(2×1)-reconstructed Si(001) slab with the remaining surface sites capped by Cl atoms, reaction GeH3SiH3(g) → GeH2SiH3* + H* (dissociative adsorption) at the two atoms of one dimer (bare Si and bare Si), calculated in a cell of 2.36 square nanometers | HSE06-D3(BJ)//r²SCAN+rVV10 with a ωB97M-V cluster correction (remark: not checked against measurements) | initial-state adsorption energy ΔE_ads (negative if energetically favourable): -0.85 eV | energy of reaction from isolated reactants to product: -2.69 eV